Simulation summary

With DFT-LDA, we obtain for Mg3CuAl3Ge2 (space group P-62m) (remark: doubtful: it includes the strain energy of another functional's geometry) an E_f of -0.21 eV/atom.